{"formula": "4H-SiC", "sg": "P63mc", "case": "F on C's site next to Mg on Si's site, 4H polytype, charge +1, on the Si site with 4 C at 1.88 to 1.89 Å and the C site with 4 Si at 1.88 to 1.90 Å", "xc": "DFT (r2SCAN)", "remark": "such values missed their lab check", "initial-state C 1s core-level binding-energy shift relative to the perfect crystal, averaged over 2 atoms 3.6 Å from the defect center [eV]": 0.70, "initial-state C 1s core-level binding-energy shift relative to the perfect crystal, averaged over 2 atoms 3.9 Å from the defect center [eV]": 0.89, "initial-state Si 2p core-level binding-energy shift relative to the perfect crystal, averaged over 2 atoms 3.9 Å from the defect center [eV]": -0.06, "initial-state Si 2p BE shift vs. pristine bulk (one atom, 4.0 Å from defect center) [eV]": -0.02}